Simulation summary

We ran HSE06//r²SCAN+rVV10 on the reaction O(surface) + F2(g) → 2 F(surface) + 1/2 O2(g) on restructured bare (001) surface of monoclinic ZrO$_{2}$ following exchange of 8.4 oxygen atoms per nm² for 2 F apiece (in-plane supercell area: 1.07 nm2) (remark: not checked against measurements; a rebuilt layer, which a real surface needn't reach) and found that its average reaction energy from zero to this coverage is -5.01 eV.

When the C$_{Si}$–Co$_{i}$ pair in diamond cubic elemental silicon (spin-polarized, total moment 2 μB at charge state +1 and 1 μB at charge state 0) is calculated with HISS (remark: the pair isn't bound at some charges; such values missed their lab check), the vertical emission energy for radiative capture of an electron by the defect in charge state +1 is 0.09 eV, the vertical absorption energy for exciting an electron from the defect at charge 0 to the conduction band is 0.84 eV, the vertical emission energy for recombination of a valence band hole with the defect in charge state 0 is 0.59 eV and the vertical valence-band-to-defect transition energy, initial charge +1 is 1.33 eV.

When O vacancy near the amorphous HfO$_{2}$/amorphous Al$_{2}$O$_{3}$ interface (d = 0.1 Å from interface 1 into a-Al$_{2}$O$_{3}$, first shell 1 Al / 2 Hf, E$_{F}$ = E$_{V}$ (a-HfO$_{2}$), μ ref. O$_{2}$ molecule) is calculated with HISS (remark: one site in one model; the defect moves or rebonds away from this site; a lower structure may be missing; not checked against measurements), the ΔH$_{f}$ (q = +2) is -4.00 eV.

When the reaction Hf(OiPr)4* → Hf vacancy + Hf(OiPr)4(g) at a top Hf atom (originally bonded to 6 F) on HfF$_{4}$(100) slab (in-plane supercell area: 1.52 nm2) is calculated with rev-vdW-DF2//r²SCAN+rVV10 (remark: not checked against measurements; a state may be metastable), the E$_{des}$ of the etch product is 3.53 eV.

When the Bi$_{In}$ defect in bixbyite diindium trioxide (charge +1, spin 1/2, on the In site with 6 O at a mean 2.19 Å, about C2 symmetry, nucleus: O with 3 In at 2.16 to 2.25 Å and 1 Bi at 2.25 Å, 2.25 Å from the atom with the most spin, mean of 2 alike) is calculated with r²SCAN on HSE06 geometries (remark: in a test radical the isotropic part was over 25% off the all-electron value), the isotropic hyperfine interaction with the oxygen-17 nucleus is -42.3 MHz and the ¹⁷O dipolar hyperfine coupling T (A∥ = a$_{iso}$ + 2T) is -18.3 MHz.

We ran r²SCAN with a full core hole on an O atom (neighbours Zn at 2.06 Å (which has 4 O), In at 2.12 Å (5 O), In at 2.16 Å (5 O), In at 2.52 Å (6 O); 1.9 Å from the defect) at an O vacancy (charge +2; the missing O was bonded to 3 In; nearest metals In at 1.9 Å, In at 2.2 Å, In at 2.5 Å, In at 3.0 Å and In at 3.2 Å) in amorphous In-Zn-O with In:Zn = 2:1 (remark: such values missed their lab check; a learned potential made the glass) and found that its O K-edge XANES onset shift (same atom, with defect minus without) is -0.37 eV and its O K-edge absorption centroid shift relative to the same atom without the defect is 0.01 eV.

We ran LDA on vacancy-compensated Sc-doped HfO$_{2}$ in the antipolar Pbca structure, 6.25% Sc on cation sites, 1.56% V_O on O sites (film constrained in plane to the (111) net of the polar phase, biaxially strained by +1%, own lowest-energy orientation, alloy modeled by one Hf$_{30}$Sc$_{2}$O$_{63}$ SQS) (remark: not checked against measurements) and found that its pseudocubic short-axis length is 4.982 Å, its intermediate axis length of the pseudocubic unit cell is 5.025 Å and its largest pseudocubic lattice parameter is 5.202 Å.

When Rh migration by the interstitial mechanism in ZrSi2 (Cmcm) (axes c < a < b) is calculated with optB86b-vdW on r²SCAN geometries (remark: not checked against measurements), the energy barrier for migration parallel to [100] is 3.02 eV, the migration barrier within the (010) plane is 3.05 eV, the upper bound on the migration barrier for three-dimensional diffusion is 5.30 eV and the formation energy of the highest transition state for Rh migration, referenced to bulk Rh is 1.96 eV.

We ran HSE06 on r²SCAN geometries on an In atom (bonded to 6 O; 3.71 Å from the defect) at interstitial H (charge -1; as H on metal; nearest metals Ga at 1.6 Å, In at 2.0 Å, Ga at 2.7 Å, In at 2.7 Å and Ga at 3.3 Å) in amorphous In-Ga oxide (In:Ga = 1:1) (remark: such values missed their lab check, which had only other elements; a learned potential made the glass; usually not the lowest form at this charge) and found that its ¹¹⁵In quadrupole coupling C_Q (eQV_zz/h) is -449 MHz.

We ran r²SCAN on HSE06 geometries on Au on Si's site in 4H-SiC (P63mc) (4H polytype, charge +1, spin 1, on the hexagonal site of Si, about Cs symmetry, nucleus: C with 3 Si at 1.86 Å and 1 Au at 2.14 Å, with the most spin) (remark: the ground state is unsure; in a test radical the isotropic part was over 25% off the all-electron value) and found that its ¹³C Fermi contact term a is 33.9 MHz and its ¹³C anisotropic hyperfine parameter b (A∥ = a + 2b) is 17.0 MHz.

We ran one-shot HSE06 on r²SCAN+rVV10 orbitals and geometries on a free-standing (11-20) film of 12 cation layers cut from hexagonal (P-3m1) La2O3 (indexed on a 3.9 × 3.9 × 6.1 Å cell, bare) (remark: not checked against measurements) and found that its surface energy per unit area (mean of both faces) is 1.04 J/m^2 and its film energy above the hexagonal bulk (P-3m1) is 223.7 meV per cation.

When a Ga atom (bonded to 5 O; 3.96 Å from the defect) at an O vacancy (charge 0; the missing O was bonded to 1 In and 2 Ga; nearest metals Ga at 1.6 Å, Ga at 1.6 Å, In at 2.3 Å, Ga at 3.5 Å and Ga at 3.8 Å) in a-InGaZnO (In:Ga:Zn = 2:3:1) is calculated with r2SCAN (remark: such values missed their lab check; a learned potential made the glass), the ⁷¹Ga quadrupole coupling C_Q (eQV_zz/h) is -35.7 MHz and the quadrupole asymmetry parameter η is 0.48.